Within PBEsol+U, of the electrons alone, at long wavelengths, Mn2F5 [C2/m] is found to have an index of refraction (n) of 1.963 and a birefringence of 0.918.
PbHgF4 [I41/amd] was studied in r²SCAN, of the electrons alone, where its index of refraction (n) equals 1.844 and its birefringence equals 0.013.
Within r²SCAN, of the electrons alone, Rb$_2$Sr(O$_2$)$_2$ [I$\bar{4}$2d, #122] is found to have an index of refraction (n) of 1.631 and a birefringence of 0.023.
Cs$_3$Au$_3$Sb$_2$ [R$\bar{3}$m, #166] was studied in r²SCAN, of the electrons alone, at long wavelengths, where its index of refraction (n) equals 2.641 and its birefringence equals 0.254.
CsBiO$_2$ [P2$_1$/c, #14] was studied in r²SCAN, of the electrons alone, where its index of refraction (n) equals 1.992 and its birefringence equals 0.178.
Within r²SCAN, of the electrons alone, (SeOCl$_2$)$_2$(Cl$_2$) [P$\bar{1}$, #2] is found to have an index of refraction (n) of 1.763 and a birefringence of 0.296.
Cs$_4$Mo$_2$O$_7$(O$_2$) [P1, #1] was studied in r²SCAN+U, of the electrons alone, at long wavelengths, where its index of refraction (n) equals 1.651 and its birefringence equals 0.013.
Within r²SCAN, of the electrons alone, at long wavelengths, BaPa$_2$O$_6$ [P4/mmm, #123] is found to have an index of refraction (n) of 2.057 and a birefringence of 0.033.